gaseous MoF5(NHtBu), name: (tert-butylamido)pentafluoromolybdenum by binary-encounter-Bethe (BEB) theory on Hartree-Fock orbitals with an ωB97M-V threshold (remark: not checked against measurements; Hartree-Fock's electronic state may differ from DFT's) → maximum total electron-impact ionization cross section 18.9 Å², electron energy at the peak of the ionisation cross section 100 eV
freestanding polar orthorhombic (Pmn2_1) HfO2 (010) slab with 8 cation layers, indexed on a 3.4 × 5.1 × 3.8 Å cell, bare by one-shot HSE06 on r2SCAN+rVV10 orbitals and geometries (remark: this method missed its lab check; it may have no barrier to the lower form; only metastable; the k-mesh can miss a band edge) → ionisation energy from the bulk band edge (mean of both faces) 9.15 eV